Calculated properties

Compound, Symmetry, Case, Method, Remark, Result
tetragonal ZnBiO2I, I4mm, -, MACE-MPA-0 (machine-learned potential), -, lowest zone-center optical phonon frequency (negative if imaginary) 33.18 cm-1
tetragonal MgFeGa, I4mm, -, SevenNet-0 (machine-learned potential), not the ground state, lowest zone-center optical phonon frequency (negative if imaginary) 147.2 cm-1
tetragonal VNi2Ag, P4/mmm, -, GGA-PBEsol, -, lowest zone-center optical phonon frequency (negative if imaginary) 110.9 cm-1
cubic NaAg3HfS4, P-43m, sheared by +2.25% between the [001] and [110] axes, GGA-PBEsol, -, lowest zone-center optical phonon frequency (negative if imaginary) 42.23 cm-1; ε_∞ (isotropic average) 5.266; direction-averaged n(0) 2.295
InGa3N3As, Cm, -, PET-OMAD-S (machine-learned potential), -, lowest zone-center optical phonon frequency (negative if imaginary) 73.73 cm-1
B4PAsSb2, R3m, -1% uniaxial strain along [11-20], HSE, -, lowest zone-center optical phonon frequency (negative if imaginary) 83.89 cm-1
tetragonal Cs2TiBr5I, I4mm, "(110) in-plane biaxial strain of +1%, no out-of-plane cell relaxation", GGA-PBEsol, -, lowest zone-center optical phonon frequency (negative if imaginary) 26.24 cm-1
rhombohedral KLaIn2I6, R3, -, GGA-PBEsol, -, lowest zone-center optical phonon frequency (negative if imaginary) 22.85 cm-1; ε_∞ (isotropic average) 4.651; direction-averaged n(0) 2.157